SrAg$_2$Al$_3$ (P6/mmm); r2SCAN; total magnetic moment per atom 0.00 μB per atom
Bi$_3$In$_3$Se$_8$ (R-3m); r²SCAN+rVV10; total magnetic moment per atom 0.00 μB per atom
Hf$_2$VTe$_2$ (I4/mmm); r²SCAN+rVV10; total magnetic moment per atom 0.00 μB per atom
La$_3$Co$_4$Si$_4$ (I-43m); r2SCAN; total magnetic moment per atom 0.00 μB per atom
NaAg$_3$O$_2$ (Ibam); r2SCAN; total magnetic moment per atom 0.00 μB per atom
MoZn7 (Fm-3m); revTPSS; total magnetic moment per atom 0.00 μB per atom
NdMgNi$_4$H$_4$ (Pmn2$_1$); r2SCAN (remark: 4f moments left out); total magnetic moment per atom 0.00 μB per atom
CaMg$_7$Ga$_{16}$Si$_8$As$_{32}$ (I-42m); r²SCANh; total magnetic moment per atom 0.00 μB per atom
W$_3$NiB$_3$ (Cmcm); r2SCAN; total magnetic moment per atom 0.00 μB per atom
Mg$_3$Se$_2$S (Cc); HSE06; total magnetic moment per atom 0.00 μB per atom
ordered BeCdGe$_2$As$_{0.125}$P$_{3.875}$ (P1); r²SCANh; total magnetic moment per atom 0.00 μB per atom
BaGd$_2$NiO$_5$ (Immm); r²SCAN+U+rVV10; total magnetic moment per atom 0.00 μB per atom
Sc$_4$Pt$_3$Ga (Im-3m); r2SCAN; total magnetic moment per atom 0.00 μB per atom
Pt9Ag17As (R3m); r2SCAN; total magnetic moment per atom 0.00 μB per atom
Sr$_3$RhSn$_3$ (C2/m); r²SCAN+rVV10; total magnetic moment per atom 0.00 μB per atom
Co$_2$Ga$_3$ (P-3m1); r2SCAN (remark: the magnetic order is undecided); total magnetic moment per atom 0.27 μB per atom
Ba$_2$Mg(BO$_3$)$_2$ (R-3m); HSE06; total magnetic moment per atom 0.00 μB per atom
FePd$_2$Pt$_5$ (I4/mmm); r2SCAN; total magnetic moment per atom 0.74 μB per atom
Lu$_3$Ge$_4$ (Cmcm); r2SCAN; total magnetic moment per atom 0.00 μB per atom
SrMg$_2$P$_2$ (P-3m1); r2SCAN; total magnetic moment per atom 0.00 μB per atom
PtSi$_{64}$ (R-3m); r²SCANh; total magnetic moment per atom 0.00 μB per atom
inverse perovskite Sc$_3$AlN; r²SCAN+rVV10; total magnetic moment per atom 0.00 μB per atom
Ba$_3$V$_2$O$_3$S$_4$ (P6$_3$); r2SCAN (remark: the magnetic order is undecided); total magnetic moment per atom 0.17 μB per atom
ordered Ba$_{0.8}$Sr$_{0.2}$ZrO$_3$ (R-3m); r2SCAN; total magnetic moment per atom 0.00 μB per atom
SrLaPd (Cmcm); r²SCAN+rVV10; total magnetic moment per atom 0.00 μB per atom
YPt$_3$Al$_2$ (Imma); r2SCAN; total magnetic moment per atom 0.00 μB per atom
BaAl4Se7 (Pc); r²SCAN+rVV10; total magnetic moment per atom 0.00 μB per atom
Cd$_2$InBi$_5$ (Cm); r²SCAN+rVV10; total magnetic moment per atom 0.00 μB per atom
C$_2$N$_2$ (Pa-3); r²SCAN+rVV10; total magnetic moment per atom 0.00 μB per atom
LiAgV$_2$O$_4$F$_4$ (P2/c); r²SCAN+rVV10; total magnetic moment per atom 0.00 μB per atom
BaCuTe$_2$ (P4/nmm); r²SCAN+rVV10; total magnetic moment per atom 0.00 μB per atom
Sc$_6$Pt$_5$ (I4/mmm); r²SCAN+rVV10 (remark: the magnetic order is undecided); total magnetic moment per atom 0.00 μB per atom